First-principles data

[HSE06 hybrid DFT] zinc-blende Ge0.5Si0.5, Mg_Si: nearest-neighbor Mg-Ge distance (charge state 0) = 2.47 Å, Mg off-site displacement, q = 0 = 0.13 Å, nearest-neighbor Mg-Ge distance (charge state -1) = 2.49 Å, Mg off-site displacement, q = -1 = 0.14 Å, nearest-neighbor Mg-Ge distance (charge state -2) = 2.46 Å, Mg off-site displacement, q = -2 = 0.07 Å
[DD-RSH-CAM] diamond-cubic Ge (Fd-3m), interstitial Mg: nearest-neighbor Mg-Ge distance (charge state +2) = 2.59 Å